First-principles data

Pb5Ge3Se8, sheet
functional: HSE06@PBE
calculated Eg: 1.61 eV